Computed values

| formula | symmetry | functional | basal-plane ρλ [10⁻¹⁶ Ω m²] | ρλ figure of merit for c-axis transport [10⁻¹⁶ Ω m²] |
|---|---|---|---|---|
| HfPt2Cu | P4/mmm | r2SCAN | 22.17 | 6.600 |